Computed values

| Compound | Space group | System | Theory | Remark | Result |
|---|---|---|---|---|---|
| InAl₂N₃ | Cmc2₁, orthorhombic | (110) slab, InAlN termination above N | DFT-r2SCAN | - | filled surface-state position with respect to the VB maximum 0.31 eV; depth of empty surface states below the conduction band minimum 0.27 eV; isotropic surface stress f (tensile positive) 0.0 N/m |
| Mg₃CdTe₄ | P-43m, cubic | Li_Mg defect | r2SCAN+rVV10 with HSE06 band edges | - | zero-phonon line for electron capture in charge state 0 2.18 eV; dFC (electron capture, initial charge state 0) 0.55 eV; average phonon energy for electron capture in charge state 0 22 meV; lower bound on the electron–phonon coupling strength (Huang–Rhys S) for electron capture at defect charge 0 25.5; classical CC-diagram barrier to nonradiative electron trapping by a defect of charge 0 1.21 eV; vertical emission energy for radiative electron capture by the 0 state 1.63 eV |
| Ruddlesden-Popper barium orthostannate | - | Baᵢ defect | r2SCAN with HSE06 band edges | further charges may be stable | (2+/+) defect level above the top of the valence band 4.30 eV; (2+/+) defect level below the bottom of the conduction band 0.07 eV; (+/0) defect level above the top of the valence band 4.35 eV; (+/0) defect level below the bottom of the conduction band 0.02 eV |
| beta-lead(II) oxide | Pbcm, orthorhombic | C_O defect, at the allowed chemical potentials that minimize its formation energy | r2SCAN+rVV10 with HSE06 band edges | - | defect formation energy of the +4 charge state for EF at the valence band edge -1.90 eV; defect formation energy of the +3 charge state for EF at the valence band edge -1.32 eV; defect formation energy of the +2 charge state for EF at the valence band edge 0.89 eV; defect formation energy of the +1 charge state for EF at the valence band edge 2.78 eV; defect formation energy of the -1 charge state for EF at the valence band edge 6.66 eV; defect formation energy of the -2 charge state for EF at the valence band edge 8.68 eV |